{"compound": "zinc dichloride (ZnCl2)", "space_group": "Pa-3, #205", "method": "r²SCAN", "formation energy from the elements [eV atom⁻¹]": -1.19, "expt.": "ZnCl2 (tetragonal): formation enthalpy = -415.1 kJ/mol, or -1.434 eV/atom (298 K)"}
{"compound": "phosphorus (P)", "space_group": "Imma, #74", "method": "GGA-PBE", "formation energy from the elements [eV atom⁻¹]": 0.05, "expt.": "P (red): formation enthalpy = -18.4 kJ/mol (298 K, relative to white P)"}